DFT results

At the strained cells' stresses (PBEsol) level, KHoS2 in R-3m (temperature: 300, carriers: holes, doping: 19) shows a longitudinal elastic stiffness given to AMSET of 89 GPa. According to an independent-particle absorption spectrum (r2SCAN+rVV10, shifted to HSE06's gap), RbNbO2Cl2 in P21/m (gap: HSE06, wavelength: 589, thickness: 500) has an Abbe number of 19.9. At the hybrid DFT (HSE06) level, F<sub>2</sub>KOSc in #123 shows a calculated E<sub>g</sub> of 5.61 eV. According to DFT (r2SCAN), Al<sub>3</sub>CaSr<sub>2</sub> in #166 has a bandwidth of hyperbolic dispersion of 0.34 eV, a C*<sub>ab</sub> of 6, a color coordinate L* of 80, an a* (CIE 1976 L*a*b*) of 4, a b* (yellowness/blueness) of 4 and a minimum plasma energy over polarizations of 1.16 eV.